Computed values

HSE06 run on TlLuS₂ (#166) finished: calculated band gap = 1.7 eV
r2SCAN+rVV10 run on TiTaSe₄ (#8) finished: calculated band gap = 0.0 eV
r2SCAN+rVV10 run on TlSc₂InS₄ (#187) finished: calculated band gap = 0.7 eV
r2SCAN run on LuCoGe₃ (#65) finished: calculated band gap = 0.0 eV
r2SCAN run on CaRhSi (P21/c) finished: calculated band gap = 0.0 eV
GW (G₀W₀@r2SCAN) run on Li₂MoO₄ (lithium molybdate) (#62) finished: calculated band gap = 7.5 eV
HSE06+D3 run on YOAt (C2/m) finished: calculated band gap = 3.4 eV
HSE06 run on Li₄SnS₄ (lithium orthothiostannate) (#121) finished: calculated band gap = 3.8 eV [experiment: Li4SnS4 (orthorhombic, Pnma): band gap = 3.54 eV]